B2GP-PLYP-D3(BJ)//ωB97X-D3(BJ) gives the gas-phase dissociative electron attachment e⁻ + MoCp → Mo⁻ + Cp (remark: not checked against measurements) a 0 K thermochemical threshold energy of 1.92 eV.